First-principles data

According to HSE06 hybrid DFT, the (100) surface of La3Pd2Si2N3 [I4/mmm] (5.8 Å film) has a work function of 2.66 eV.
According to PET-OMat-S (machine-learned potential), Zr<sub>6</sub>Al<sub>2</sub>InN<sub>3</sub> [Cmcm] has a volume of 17.0 Å³ per atom.
According to HSE06 hybrid DFT, tungsten at the magnesium position (W<sub>Mg</sub>) in MgAl<sub>2</sub>O<sub>4</sub> (magnesium aluminum oxide) [I4<sub>1</sub>/amd] (1 in 4) has a calculated widest gap near the Fermi level of 3.622 eV, a calculated gap between filled and empty levels of 0.000 eV, a net spin moment of the cell of 4 μB and a largest spin moment on one atom of 2.799 μB.
At the WC level, silver at the cadmium position (Ag<sub>Cd</sub>) in ordered Mg<sub>0.5</sub>Cd<sub>0.5</sub>GeP<sub>2</sub> [I-4] (1 in 5) (remark: doubtful) shows a net spin moment of the cell of 0.000 μB and a largest spin moment on one atom of 0.000 μB.
At the DFT-LDA level, Pb substituting for Sr in SrSeO4 [P21/c] (1 in 4) shows a calculated widest gap near the Fermi level of 4.135 eV and a calculated gap between filled and empty levels of 4.135 eV.
At the DFT (PBEsol) level, low-temperature orthorhombic La<sub>2</sub>NiO<sub>4</sub> shows a formation energy of -2.72 eV per atom.
At the r2SCAN meta-GGA level, hafnium at the zirconium position (Hf<sub>Zr</sub>) in ZrPd<sub>3</sub>Ge<sub>2</sub> [Pmc2<sub>1</sub>] (1 in 4) shows a substitution energy of 0.25 eV.
According to HSE06 hybrid DFT, lanthanum at the vanadium position (La<sub>V</sub>) in rutile vanadium dioxide [P4<sub>2</sub>/mnm] (1 in 8) (remark: doubtful: it includes the strain energy of another functional's geometry) has a substitution energy of -1.97 eV.
According to MACE-MPA-0 (machine-learned potential), a neutral Cs interstitial in CsPdO6I [P312] (27-atom cell, from the pure elements) has a formation energy of -2.91 eV.
At the DFT (PBEsol) level, the (001) surface of MgY6Ru5 [Immm] (7.2 Å film) shows a density of states within about 0.2 eV of the Fermi level of 1.033 states/eV per atom.
According to SevenNet-0 (machine-learned potential), iron at the indium position (Fe<sub>In</sub>) in rock-salt indium monotelluride (1 in 16) has a substitution energy of 1.27 eV.
According to r2SCAN meta-GGA, hafnium at the lutetium position (Hf<sub>Lu</sub>) in LuPtAl [Pnma] (1 in 8) has a substitution energy of 0.65 eV.
At the r2SCAN meta-GGA level, a (010)-oriented BaCuCrTe<sub>3</sub> surface [P2<sub>1</sub>/m] (4.2 Å film) shows a mean distance to the nearest neighbour of 2.714 Å, a distance between the film's outermost nuclei of 3.447 Å and a shortest distance between two atoms of 2.428 Å.
At the DFT (PBEsol) level, a neutral In vacancy in HfZr6In [P4/mmm] (32-atom cell, from the pure elements) shows a formation energy of 3.41 eV.
According to MACE-MPA-0 (machine-learned potential), germanium at the gallium position (Ge<sub>Ga</sub>) in CrCo<sub>2</sub>Ga Heusler alloy (1 in 8) has a substitution energy of 0.12 eV.
According to r²SCAN+SOC, TiAl3-type Pd<sub>3</sub>In [I4/mmm] has a density of states within about 0.4 eV of the Fermi level of 0.484 states/eV per atom.
According to HSE06 hybrid DFT, a (110)-oriented V<sub>8</sub>Mo<sub>4</sub>Cr surface [C2/m] (7.6 Å film) has a density of states within about 0.2 eV of the Fermi level of 0.733 states/eV per atom.
According to HSE06 hybrid DFT, lutetium at the molybdenum position (Lu<sub>Mo</sub>) in A15 Mo<sub>3</sub>Sn (1 in 24) has a substitution energy of 0.19 eV.
According to DFT (PBEsol), phosphorus at the nitrogen position (P<sub>N</sub>) in Zr<sub>6</sub>N [C2/m] (1 in 4) has a substitution energy of 2.24 eV.
At the rMS-RPBEl level, a (111)-oriented Pd<sub>3</sub>Ag surface [Pm-3m] (9.0 Å film) shows a work function of 4.85 eV.
According to DFT (PBEsol), W substituting for Ge in Zr3GeO8 [I-42m] (1 in 4) has a substitution energy of 1.51 eV.
According to r2SCAN meta-GGA, a (11-20)-oriented VCoSi surface [P6<sub>3</sub>mc] (7.7 Å film) has a work function of 4.80 eV.
At the DFT (PBEsol) level, La<sub>2</sub>Cu<sub>4</sub>As<sub>3</sub> [I-4m2] shows a volume of 18.8 Å³ per atom.
At the DFT (PBEsol) level, cadmium at the lithium position (Cd<sub>Li</sub>) in LiThNSe [R-3m] (1 in 8) (remark: doubtful) shows a net spin moment of the cell of 0.328 μB and a largest spin moment on one atom of 0.022 μB.